Task: estimate the DFT (r2SCAN) result for Be on Ta's site in ferroelectric LiTaO3 [R3c] (remark: this charge state isn't settled).
Answer: QTAIM charge of the Be atom with the defect in the +3 charge state 1.76 e, QTAIM charge of the Be atom with the defect in the +2 charge state 1.76 e, QTAIM charge of the Be atom with the defect in the +1 charge state 1.76 e, QTAIM charge of the Be atom with the defect in the 0 charge state 1.76 e and QTAIM charge of the Be atom with the defect in the -3 charge state 1.76 e